compound & theory & remark & barrier height from the adsorbed reactant to the transition state [eV] \\
\hline
the reaction CHCHCCCHC* → CHCHC* + CCHC* on Ir(211) & optB88-vdW//rev-vdW-DF2 & the same calculation in rev-vdW-DF2 missed its lab check & 1.34 \\